Calculated properties

1. clean Cu(111), reaction HfCp(OMe)3 → Hf(OMe)3* + C5H5* (HfCp(OMe)3 = (cyclopentadienyl)trimethoxohafnium) at a full inhibitor layer of butanethiol (bound by BuSH → C4H9S* + ½ H2; 6.1 per nm²), 1.48 nm² cell, gas at 10 Pa: transition-state theory on r2SCAN+rVV10 (remark: not checked against measurements; a structure isn't fully relaxed; a surface atom is drawn up, over an unknown barrier; from a constrained structure, not a true saddle; its electronic state is in doubt; with estimated vibrations) log10 of the prefactor of the reaction from the adsorbed state in s⁻¹ (250 °C) 10.7, log10 of the rate constant of the reaction from the adsorbed state in s⁻¹ (250 °C) -32.6
2. aminated m-HfO₂(001) slab carrying bridge-bonded NH₂ (3.8 nm⁻²) and bridge-bonded OH (3.8 nm⁻²), reaction N-H* + Ru(tmm)(CO)3 → N-Ru(CO)3(tmm·H)* (Ru(tmm)(CO)3 = tricarbonyl(trimethylenemethane)ruthenium), 1.06 nm² cell, gas at 10 Pa: transition-state theory on r2SCAN+rVV10 (remark: this method missed its lab check on sticking probabilities; a lower, reacted state exists; the slab has a lower form; with estimated vibrations) log10 of the prefactor of the reaction from the adsorbed state in s⁻¹ (250 °C) 13.6, log10 of the rate constant of the reaction from the adsorbed state in s⁻¹ (250 °C) -1.0